Calculated properties

(111) surface of silicon with every outermost atom terminated by a single hydrogen atom, etch step (*Si)SiI3 → *SiI + SiI2(g) (SiI2 leaving), lateral cell size: 1.15 nm² | HSE06-D3(BJ)//r2SCAN+rVV10 with a CCSD(T) cluster correction (remark: r2SCAN+rVV10 missed its lab check on barriers) | energy barrier 1.63 eV | max(E_later − E_earlier) over all pairs of states on the reaction pathway, desorption included 1.69 eV
Cu in Fm3̄m, Re_Cu at the (111) CTB | r2SCAN meta-GGA (remark: not checked against measurements) | segregation energy at the site closest to the fault plane (negative = bound) 0.070 eV | E_seg at the most stable site near the fault, negative for binding -0.017 eV
gas-phase dissociation GeMe2Et⁻ → GeMeEt⁻ + CH3 | ωB97M-V//ωB97X-D3(BJ) (remark: not checked against measurements) | dissociation energy D_0 2.76 eV
Ag, vacancy-mediated Au diffusion on the Ag sublattice, path: the lowest for long-range travel | r2SCAN meta-GGA | Em 0.72 eV
Mo in Im3̄m, substitutional-interstitial Ti-H pair (Ti on the Mo site), periodic simulation cell of 108 sites | r2SCAN meta-GGA | Ti–H separation in the most stable configuration found 1.83 Å
gas-phase reaction [Lu(NEt2)3]2 → 2 Lu(NEt2)3 | a collision-limit estimate on PBE0-D3(BJ) (remark: not checked against measurements) | log10 of an upper bound on the high-pressure rate constant in s⁻¹ at 200 °C -4.6 | log10 of an upper bound on the high-pressure rate constant in s⁻¹ at 300 °C 0.0 | log10 of an upper bound on the high-pressure rate constant in s⁻¹ at 400 °C 3.2
gas-phase fragmentation of the NiCl(OH)⁻ anion to Cl⁻ and neutral Ni(OH) | ωB97M-V//ωB97X-D3(BJ) (remark: not checked against measurements) | dissociation energy D_0 2.86 eV
YF₃(010) slab, reaction Y* + F* + CH4(g) → Y(CH3)* + HF(g) at a top Y atom (originally bonded to 8 F), in-plane supercell area: 1.66 nm2 | HSE06-D3(BJ)//r2SCAN+rVV10 (remark: not checked against measurements) | ligand uptake energy (negative = exothermic) 2.80 eV
bare monoclinic HfO2(-111), adsorbed product of the step HfCp(NMe2)3 → Hf(C5H5)(NMe2)2* + NMe2*, coverage 0.76 per nm² | r2SCAN on r2SCAN+rVV10 geometries (remark: the product may have lower forms) | ΔE_vac relative to the adsorbate-free surface -0.77 eV
the reaction SiCl2OC(CH3)(CHC(CH3)(O))* → acac* + SiCl2* on Si-terminated PtSi(011) (axes b < a < c), acac: acetylacetonate | rev-vdW-DF2 (remark: this method missed its lab check; the barrier may be far too high, as the path may not begin at the reactant's lowest pose) | intrinsic activation energy of the surface step, from the adsorbed reactant 1.55 eV
bare W(110), surface W atom (bonded to H and 10 W, and to C of the adsorbate; level with the adsorbate-free surface's top heavy atom) beside reacted thiophene (split into C4H4 (on W) and S (on W)), coverage 0.88 per nm² | r2SCAN on r2SCAN+rVV10 geometries (remark: other products may be lower) | ground-state partial charge on W from Bader analysis 0.14 e | Bader atomic charge q(W) in the core-hole final state, hole charge counted -0.44 e
polar dissociation of an isolated IrH₂ molecule to IrH⁺ and H⁻ by electron impact | PBE0-D3(BJ)//ωB97X-D3(BJ) (remark: not checked against measurements) | thermodynamic threshold (T = 0 K) 11.21 eV